We ran PBEsol on a (110) slab of BSi2As (#122) (3.6 Å film) and found that its surface energy γ is 1.27 J/m2.
When a (10-10) slab of Hf4In2BN (#164) (14.4 Å film) is calculated with PBEsol, the surface energy γ is 2.37 J/m2.
When the (10-10) surface of ZrTiGe (P-62m) (6.1 Å film) is calculated with PET-MAD-S 1.6 (machine-learned potential), the surface energy γ is 2.16 J/m2.
When a (10-10) slab of RhGe4 (#152) (8.9 Å film) is calculated with HISS (remark: doubtful: it includes the strain energy of another functional's geometry), the surface energy γ is 1.13 J/m2.
When a (100) slab of La2Pd2Sn (#127) (11.7 Å film) is calculated with r2SCAN, the surface energy γ is 1.18 J/m2.
When a (11-20) slab of Ti2TaMo3 (#156) (6.8 Å film) is calculated with r2SCAN+SOC (remark: doubtful: it includes the strain energy of another functional's geometry), the surface energy γ is 2.55 J/m2.
When a (110) slab of TiMnIrSn (#216) (4.4 Å film) is calculated with LDA (remark: doubtful: it includes the strain energy of another functional's geometry), the surface energy γ is 2.10 J/m2.
We ran LDA on the (100) surface of ZrTiSn (I4/mmm) (7.9 Å film) (remark: doubtful: it includes the strain energy of another functional's geometry) and found that its surface energy γ is 2.17 J/m2.
When a (11-20) slab of LaTlSeTe (#160) (4.5 Å film) is calculated with rSCAN (remark: doubtful: it includes the strain energy of another functional's geometry), the surface energy γ is 0.41 J/m2.
When a (001) slab of Co4CuSe8 (#216) (4.9 Å film) is calculated with vdW-DF3-opt2 (remark: doubtful: it includes the strain energy of another functional's geometry), the surface energy γ is 0.53 J/m2.
When a (110) slab of FeIr2Rh (#25) (4.3 Å film) is calculated with HSE06 (remark: not the ground state; doubtful: it includes the strain energy of another functional's geometry), the surface energy γ is 2.22 J/m2.
We ran r2SCAN on the (10-10) surface of In6N3PAs2 (P31m) (11.5 Å film) and found that its surface energy γ is 0.19 J/m2.
When a (101) slab of Zr4CuAs (#124) (8.3 Å film) is calculated with LDA (remark: doubtful: it includes the strain energy of another functional's geometry), the surface energy γ is 2.01 J/m2.
We ran MACE-MPA-0 (machine-learned potential) on a (110) slab of RuNi4Al5 (#123) (6.2 Å film) and found that its surface energy γ is 1.67 J/m2.
We ran PBEsol on a (110) slab of Pd3AuZn4 (#123) (8.2 Å film) and found that its surface energy γ is 1.45 J/m2.
We ran r2SCAN on the (010) surface of Cd4HgS3Se2 (R3m) (8.4 Å film) and found that its surface energy γ is 0.35 J/m2.
We ran SevenNet-0 (machine-learned potential) on a (100) slab of CsBi2F7 (#65) (7.3 Å film) and found that its surface energy γ is 0.22 J/m2.
We ran HSE06 on a (100) slab of ZrCoSi (#129) (13.0 Å film) (remark: doubtful: it includes the strain energy of another functional's geometry) and found that its surface energy γ is 2.54 J/m2.
We ran r2SCAN+SOC on a (111) slab of L12 ScRh3 (6.7 Å film) and found that its surface energy γ is 2.04 J/m2.
We ran optB88-vdW on a (110) slab of Ti2TaMn (#123) (16.8 Å film) (remark: doubtful: it includes the strain energy of another functional's geometry) and found that its surface energy γ is 2.30 J/m2.
When a (0001) slab of Rh2Pt (#164) (6.6 Å film) is calculated with r2SCAN, the surface energy γ is 2.51 J/m2.
When a (100) slab of CaRhSi (#129) (14.3 Å film) is calculated with PBEsol, the surface energy γ is 1.32 J/m2.
When a (001) slab of TaNb2 (#139) (9.8 Å film) is calculated with HISS+SOC (remark: doubtful: it includes the strain energy of another functional's geometry), the surface energy γ is 2.53 J/m2.
When a (110) slab of Rh2ZnGe (#123) (8.5 Å film) is calculated with HSEsol (remark: doubtful: it includes the strain energy of another functional's geometry), the surface energy γ is 1.49 J/m2.
When a (110) slab of Sr2AgBi (#225) (11.2 Å film) is calculated with r2SCAN, the surface energy γ is 0.54 J/m2.
When the (110) surface of Au5Cu4Ge (P4/mmm) (6.6 Å film) is calculated with PBEsol, the surface energy γ is 1.14 J/m2.
We ran r2SCAN+D3(BJ)-ATM on the (010) surface of Sr2SiO4 (Fddd) (10.2 Å film) and found that its surface energy γ is 1.33 J/m2.
When a (100) slab of Sc5GeTe4 (#87) (18.2 Å film) is calculated with PBEsol, the surface energy γ is 0.84 J/m2.
We ran PBEsol on a (11-20) slab of PbVAsO6 (#149) (5.0 Å film) and found that its surface energy γ is 0.31 J/m2.
When the (110) surface of SrCaGe (F-43m) (7.8 Å film) is calculated with PBEsol, the surface energy γ is 0.68 J/m2.
We ran r2SCAN on the (001) surface of CoGa2 (Cmcm) (17.2 Å film) and found that its surface energy γ is 1.49 J/m2.
We ran HISS on a (110) slab of AgCuAu2Sn2 (#67) (10.6 Å film) (remark: doubtful: it includes the strain energy of another functional's geometry) and found that its surface energy γ is 0.67 J/m2.